Calculated properties

Crystal  Theory  Work per unit area to separate the interface into two free surfaces [J/m^2]  Shortest nearest-neighbour distance across the interface [Å]  Contact potential [eV]
VN (100) deposited on PtIn$_2$ (110)  r2SCAN+rVV10  1.16  2.32  -0.86